Task: estimate the MACE-MPA-0 (machine-learned potential) result for RuCoNi [C2/m].
Answer: min. optical phonon freq. at Γ (imag. as negative) 96.68 1/cm

Task: estimate the DFT (PBEsol) result for ScPdAg [I4mm].
Answer: min. optical phonon freq. at Γ (imag. as negative) 127.3 1/cm

Task: estimate the rVV10 result for Sb2STe2 [No. 6].
Answer: min. optical phonon freq. at Γ (imag. as negative) 38.13 1/cm

Q: What does Stillinger-Weber (force field) give for ordered Cd0.8Hg0.2S0.6Te0.4 [No. 8]?
A: The min. optical phonon freq. at Γ (imag. as negative) is 51.65 1/cm.

Task: estimate the DFT (PBEsol) result for TiSiC2 [No. 115].
Answer: min. optical phonon freq. at Γ (imag. as negative) 136.0 1/cm

Q: What does DFT (PBEsol) give for Cs2MgBr4 [I4/mmm]?
A: The min. optical phonon freq. at Γ (imag. as negative) is 40.47 1/cm, the one-third of the trace of the high-frequency dielectric tensor is 3.074, the polarization-averaged long-wavelength refractive index is 1.753 and the Δn (ne − no) is -0.025.

Q: What does PET-OMat-S (machine-learned potential) give for RuMnScSi2 [No. 119]?
A: The min. optical phonon freq. at Γ (imag. as negative) is 163.5 1/cm.

Q: What does DFT (PBEsol) give for SrRuIrSi2 [I-4m2]?
A: The min. optical phonon freq. at Γ (imag. as negative) is 133.9 1/cm.

Task: estimate the DFT (PBEsol) result for NbRbS3 [No. 36].
Answer: min. optical phonon freq. at Γ (imag. as negative) -55.77 1/cm

Q: What does DFT (PBEsol) give for MgBaO2 [No. 62]?
A: The min. optical phonon freq. at Γ (imag. as negative) is 18.16 1/cm.

Task: estimate the SevenNet-0 (machine-learned potential) result for Mn3Hf2Ge [No. 194].
Answer: min. optical phonon freq. at Γ (imag. as negative) 67.94 1/cm

Task: estimate the PET-OMAD-S (machine-learned potential) result for Mg4Pt5Al [P4/mmm].
Answer: min. optical phonon freq. at Γ (imag. as negative) 42.98 1/cm

Task: estimate the PET-OMat-S (machine-learned potential) result for In4PtSc5 [No. 123].
Answer: min. optical phonon freq. at Γ (imag. as negative) 42.15 1/cm

Q: What does PET-OMat-S (machine-learned potential) give for InIr4Sc5 [No. 123]?
A: The min. optical phonon freq. at Γ (imag. as negative) is 40.88 1/cm.

Q: What does DFT (PBEsol) give for InZnMg3 [No. 12]?
A: The min. optical phonon freq. at Γ (imag. as negative) is 55.01 1/cm.

Q: What does PET-OMat-S (machine-learned potential) give for YPtNi [P-62m]?
A: The min. optical phonon freq. at Γ (imag. as negative) is 75.79 1/cm.

Task: estimate the rVV10 result for TiP2O6F2 [No. 164].
Answer: min. optical phonon freq. at Γ (imag. as negative) -56.27 1/cm

Task: estimate the PET-OMat-S (machine-learned potential) result for FeCrNbTa [No. 99].
Answer: min. optical phonon freq. at Γ (imag. as negative) 101.9 1/cm

Task: estimate the DFT (PBEsol) result for Pt2GeSi2 [No. 11].
Answer: min. optical phonon freq. at Γ (imag. as negative) 74.15 1/cm

Q: What does PET-OMat-S (machine-learned potential) give for InCo2Nb2 [No. 127]?
A: The min. optical phonon freq. at Γ (imag. as negative) is 92.93 1/cm.

Q: What does DFT (PBEsol) give for NiGaF6 [R-3] (remark: doubtful)?
A: The min. optical phonon freq. at Γ (imag. as negative) is -94.59 1/cm.

Q: What does DFT (PBEsol) give for BiZnSrSb [No. 139]?
A: The min. optical phonon freq. at Γ (imag. as negative) is 34.15 1/cm.

Task: estimate the DFT (PBEsol) result for MgRb2ClBr3 [No. 71].
Answer: min. optical phonon freq. at Γ (imag. as negative) 39.20 1/cm

Task: estimate the DFT (PBEsol) result for Mn2SrC2 [No. 139] (remark: doubtful: it relaxed to a cell whose proportions differ from the given one's by over 8%).
Answer: min. optical phonon freq. at Γ (imag. as negative) 99.32 1/cm

Task: estimate the MACE-MPA-0 (machine-learned potential) result for GaPd2Sr2 [No. 71].
Answer: min. optical phonon freq. at Γ (imag. as negative) 79.40 1/cm

Q: What does MACE-MPA-0 (machine-learned potential) give for NbVMo2B4 [Amm2]?
A: The min. optical phonon freq. at Γ (imag. as negative) is 184.2 1/cm.

Q: What does DFT (PBEsol) give for KFrI2 [No. 166]?
A: The min. optical phonon freq. at Γ (imag. as negative) is 45.86 1/cm.

Task: estimate the DFT (PBEsol) result for ZnZr2N [No. 63].
Answer: min. optical phonon freq. at Γ (imag. as negative) 103.9 1/cm

Task: estimate the SevenNet-l3i5 (machine-learned potential) result for Ca2PtAu [P21/m].
Answer: min. optical phonon freq. at Γ (imag. as negative) 44.43 1/cm

Q: What does rVV10 give for ordered ZrS1.25Se0.25Te0.5 [No. 6]?
A: The min. optical phonon freq. at Γ (imag. as negative) is 48.50 1/cm.

Q: What does DFT (PBEsol) give for K2AuAgO4 [Amm2]?
A: The min. optical phonon freq. at Γ (imag. as negative) is 85.46 1/cm.

Q: What does DFT (PBEsol) give for ThSrCl6 [No. 148]?
A: The min. optical phonon freq. at Γ (imag. as negative) is 47.01 1/cm, the one-third of the trace of the high-frequency dielectric tensor is 2.970, the polarization-averaged long-wavelength refractive index is 1.723 and the Δn (ne − no) is 0.011.